NiRu4Y5 (P4/mmm), (110) face, 7.1 Å thin film by r2SCAN+rVV10 => γ_surf 1.93 J m⁻²
AsFSrZn (P4/nmm) by HSE06 => cell length a 4.116 Å, cell parameter along the c axis 9.176 Å, ρ 5.275 g/cm3, mean NN distance 2.530 Å, mean interatomic distance between arsenic and its 4 nearest neighbouring atoms 2.573 Å
YAgSi (Pnma) by HSE06 => density of states within about 0.4 eV of the Fermi energy 0.136 states/eV per atom
Ni4Zn (I4/m), (110) face, 11.8 Å thin film by r²SCAN => E_vac − EF 4.37 eV
scheelite-type CaMoO4, Ga on the Mo site (GaMo), substitution level 1/4 by optB88-vdW (remark: doubtful: it includes the strain energy of another functional's geometry) => ΔE_sub 7.98 eV
Au2GdSi2 (I4/mmm), (100) face, 8.5 Å thin film by HSE06 => E_vac − EF 4.40 eV
Al (R-3m) by vdW-DF-cx => density of states within about 0.2 eV of the Fermi energy 0.407 states/eV per atom, average Fermi velocity 12.50 10⁵ m/s
Al4Mg5Zn4 (P-1), neutral Al-on-Zn antisite defect (AlZn), supercell of 26 atoms by LDA => density of states within about 0.4 eV of the Fermi energy 0.405 states/eV per atom
Cr6HfP4 (P-6m2) by r²SCAN => density of states within about 0.4 eV of the Fermi energy 0.951 states/eV per atom
TaW2MoP4 (P3m1), Bi substituting for W (site 1 of 2), 1 in 8 by AM05 => density of states within about 0.4 eV of the Fermi energy 0.403 states/eV per atom
rock salt ScSe, Lu on the Sc site (LuSc), substitution level 1/16 by r2SCAN-L (remark: doubtful: it includes the strain energy of another functional's geometry) => ΔE_sub 0.11 eV
MgLa9Sn2 (P4/mmm) by r²SCAN => cell length a 5.081 Å, cell parameter along the c axis 15.14 Å
Ni9Ti2Zr (C2/m), Mg on the Ti site (MgTi), substitution level 1/6 by r²SCAN => density of states within about 0.4 eV of the Fermi energy 0.730 states/eV per atom
MnRh3Sc2 (Cmmm) by r²SCAN (remark: doubtful: it includes the strain energy of another functional's geometry) => E_f -0.90 eV per atom
Al3Co2Fe (P4/mmm), (101) face, 10.7 Å thin film by HSE06 => E_vac − EF 4.38 eV
Nb5Ni, (010)-oriented film, film thickness ~13 Å, {110}-oriented with respect to the parent cubic axes, V in place of the outermost Nb by r²SCAN => E_vac − EF 4.42 eV